DFT results

Formula  Symmetry  System  Method  Calculated band gap [eV]  measured
GaS(100)  Pnnm, no. 58  film thickness 10.4 Å  r²SCAN+D3(BJ)  1.85  bulk GaS (phase not stated): band gap 2.5 eV (indirect, bulk)
Mg₂TiSiN₄  Pmn2₁, no. 31  -  r2SCAN  3.10  -
Nb₅Ni  -  film with its surfaces parallel to the (010) planes, approximately 13 Å thick, {110} in cubic notation, with tantalum replacing the outermost niobium  r2SCAN  0.00  -
Sr₂Sc₂O₅(001)  C2/m, no. 12  film thickness 11.1 Å  HSE06  4.59  -